DFT results

crystal & symmetry & system & functional & result & observed \\
\hline
orthorhombic La3BiSe6 & Cmc21, #36 & - & r2SCAN, for one domain at 0 K & magnitude of the longitudinal piezoelectric coefficient d_33 along c 13.4 pC/N & - \\
hexagonal Ni6GeSb & P-6m2, #187 & - & G₀W₀@r2SCAN & excited-electron lifetime at 2 eV from one-shot GW 5.8 fs; G₀W₀ IMFP for 2 eV electrons 4.4 nm; G₀W₀ IMFP for 5 eV electrons 1.7 nm; quasihole lifetime at 2 eV from one-shot GW 1.9 fs; G0W0 hole inelastic mean free path at 2 eV 0.2 nm & - \\
triclinic Hf7TiO16 & P1, #1 & temperature: 300 & HSE06 & BTE-predicted c-direction phonon thermal conductivity κ_ph at room temperature in HSE06 3.32 W/(m K) & - \\
LiBC4N4 & P-43m & - & r²SCAN & density ρ 1.22 g/cm3; energy relative to competing phases 442 meV/atom; crystal binding energy relative to isolated atoms 5.77 eV per atom & density 1.228 g/cm³ (cubic, calculated from X-ray cell) \\
beta-TaON & P21/c, #14 & - & HSE06 & ΔH_f -2.03 eV per atom & - \\
rhombohedral CdAlSbTe & R3m, #160 & - & r2SCAN, on the structure from HSEsol & high-frequency dielectric constant calculated with r2SCAN 8.89 & - \\
lanarkite-type Pb2MoO5 & - & - & a fit to the RPA's screening (on r2SCAN's bands) & range-separation parameter μ 1.27 Å⁻¹ & - \\
Heusler Ni2MnSn & Fm-3m & - & r2SCAN, with independent particles & optical constant k of the film at 193 nm 1.80; real part of the film's complex refractive index at 193 nm 1.94; thickness needed to block 193 nm light to OD 3 59 nm & - \\
CdZnTe2 & I-42d & - & HSEsol & calculated VBM–CBM gap 1.81 eV & - \\
orthorhombic NaPt5Be4 & Pmmm, #47 & - & r²SCAN & net spin moment 0.00 μ_B/atom & - \\
Bi10Se3 & R-3m & - & r2SCAN+rVV10 & net spin moment 0.00 μ_B/atom & - \\
cubic CaLa2Se4 & Fd-3m, #227 & - & r2SCAN+rVV10 & net spin moment 0.00 μ_B/atom & - \\
tetragonal AgCuZnSiTe4 & I-4, #82 & temperature: 300 & HSE06 & lattice thermal conductivity along the most conductive direction at room temperature from the Boltzmann transport equation with HSE06 3.03 W/(m K); average lattice thermal conductivity without isotope scattering at room temperature from the Boltzmann transport equation using HSE06 2.84 W/(m K); Γ_4ph/Γ_total of heat-carrying modes (300 K, BTE, HSE06) 15.2 %; mean free path above which phonons carry half of the heat at room temperature (Boltzmann transport, HSE06) 78.5 nm; a-axis lattice thermal conductivity at room temperature (BTE, HSE06) 3.03 W/(m K); κ_ph,b (300 K, HSE06 BTE) 3.03 W/(m K) & - \\
cubic Cd6MnO8 & Fm-3m, #225 & - & r²SCAN & largest atom-resolved magnetic moment 2.62 μ_B; net magnetization 0.00 T; E(lowest non-FM order) − E(FM) -4 meV per magnetic atom & - \\
rhombohedral Gd6TeO12 & R-3, #148 & - & r²SCAN & modulus of rigidity (G) 70 GPa; Young's modulus 181 GPa & - \\
tetragonal Rb2CdGeTe4 & I-42m, #121 & - & r²SCAN & net spin moment 0.00 μ_B/atom & - \\
CaFe2O4-type CaGa2O4 & - & - & r²SCAN & density ρ 5.61 g/cm3; energy relative to competing phases 0 meV/atom; crystal binding energy relative to isolated atoms 5.16 eV per atom & - \\
tetragonal Er5BS4 & I4/m, #87 & - & r²SCAN & λ × mean-squared phonon energy from r2SCAN (SOC correction included, if any) 235 meV²; α²F-weighted log-average phonon energy from r2SCAN, including any correction for SOC 18.6 meV & - \\
rocksalt HfN & Fm-3m, #225 & - & the bands' velocities (r2SCAN, with PBEsol's spin-orbit correction) & r²SCAN intraband plasma frequency with spin-orbit coupling correction, if any 9.17 eV & - \\
rhombohedral Cr2Ta2O11 & R-3m, #166 & - & r2SCAN+U & modulus of rigidity (G) 33 GPa; Young's modulus 77 GPa & - \\
cubic Mg3VO4 & Pm-3m, #221 & - & r2SCAN+U & net spin moment 0.00 μ_B/atom & - \\
zincblende ZnS & F-43m, #216 & - & r²SCAN & κ_L along the highest-κ direction at room temperature (r2SCAN, BTE) 36.18 W/(m K) & - \\
tetragonal Tc2Al & I4/mmm, #139 & wavelength: 350, thickness: 10 & PBEsol & CIE b* -8; chroma in the L*a*b* color space 8; fraction of incident solar radiation absorbed by a flat surface 44 %; daylight transmittance at a film thickness of 10 nm 12 %; photon-energy span of the hyperbolic band 0.00 eV; variation of reflectance R with polarisation at 350 nm 10 points & - \\
tetragonal Fe4CoSiB2 & I4/mcm, #140 & (111) slab & r²SCAN & surface formation energy 2.36 J m⁻² & - \\